Simulation summary

Crystal, Space group, Case, Theory, Remark, Result
Ir2CoGa, P4/mmm, -, DFT (LDA), not the ground state, density of states within about 0.2 eV of the Fermi level 1.298 states/eV per atom; mean Fermi velocity 2.364 10⁵ m/s; spin polarisation near the Fermi level -39.34 %; largest spin moment on one atom 0.950 μB
Heusler YCu2In, Fm-3m, -, DFT-PBEsol, -, "density of states within about 0.2 eV of the Fermi level 0.343 states/eV per atom; mean Fermi velocity 6.763 10⁵ m/s; Drude plasma energy (mean over directions) 4.949 eV; resistivity times mean free path, ρλ (mean over directions) 14.23 10⁻¹⁶ Ω m²"
3R-tantalum disulfide, R3m, (0001) plane strained biaxially by -2%, r2SCAN+D3(BJ), -, "density of states within about 0.2 eV of the Fermi level 0.709 states/eV per atom; mean Fermi velocity 2.836 10⁵ m/s; energy relative to the unstrained cell 14.21 meV/atom; mean in-plane stress, positive in tension -6.076 GPa"
AlIrZn2, I-4m2, -, DFT-HSE06, -, density of states within about 0.2 eV of the Fermi level 0.243 states/eV per atom; mean Fermi velocity 7.387 10⁵ m/s